First-principles data

Compound, Case, Functional, Remark, Local s spin magnetization inside the PAW sphere [electrons], α minus β p-electron population in the atom's PAW sphere [electrons]
InGaZnO4 in a low-density amorphous state at 5.53 g/cm³, "O atom (neighbours Zn at 2.01 Å (which has 5 O), Zn at 2.05 Å (4 O), In at 2.16 Å (5 O), In at 2.16 Å (4 O); 3.52 Å from the defect) at an O vacancy (charge +1; the missing O was bonded to 3 In and 1 Zn; nearest metals In at 1.9 Å, Zn at 2.2 Å, In at 2.5 Å, In at 2.8 Å and In at 2.9 Å)", LAK on r2SCAN geometries, a learned potential made the glass; this form is never the stable one in HSE06, 0.009, 0.068